DFT results

compound	space group	functional	incompressibility [GPa]
YInGa2N4	#156	PET-OMat-S (machine-learned potential)	126
CsLi2SbBr6	#148	optB88-vdW	17
TaNiCuAl	#216	HSE06	189
WSi3C4	#38	HSE12s	234
CaTlO6Br	P312	GAM	80
Zr4C2SbTe	#187	PBEsol	148
Cs2TiSe3	#63	MACE-MPA-0+D3(BJ) (machine-learned potential)	23
trimolybdenum phosphide	#223	HSE06	282
Ba2AuCu	Fm-3m	vdW-DF-cx	41
Ga2Al3As4P	#160	PBEsol	74
Hf4RuCo	#97	PET-OMat-S (machine-learned potential)	127
Ga3AlP2Sb2	#25	MACE-MPA-0 (machine-learned potential)	63
Mg2HgZnS4	#156	PBEsol	62
CsSrTlCl6	#149	PBEsol	12
WMo2Al	#40	PET-MAD-S 1.6 (machine-learned potential)	200
Cu3AuZn4	#123	PET-MAD-S 1.6 (machine-learned potential)	116
WMoRu2	#139	PBEsol	317
HfTaTi2N2	#6	PBEsol	224
CaYNi2	#123	PBEsol	64
Sc5InYN7	#160	PBEsol	200
Mg8Ni3Rh	C2/m	PBEsol	60
MgYSn2	#123	LDA	66
Al3BSb2As2	Amm2	PBEsol	67
BaPtInSn2	#44	PET-MAD-S 1.6 (machine-learned potential)	63
MgMoAu2	#123	PET-OMAD-S (machine-learned potential)	152
InAlBAs3	#8	r2SCAN	81
Rh6Cu3Sn2Si	#71	PET-OMat-S (machine-learned potential)	187
Co2CuAl3	#12	MACE-MPA-0 (machine-learned potential)	169
Ti2PdNiZn2In2	#115	HSE06	129
W2PtPd3	Pmm2	PBEsol	284
SnSiO4	#13	rigid-ion Morse (force field)	123
Sn3S5Se	Cm	PET-MAD-S 1.6+D3(BJ) (machine-learned potential)	39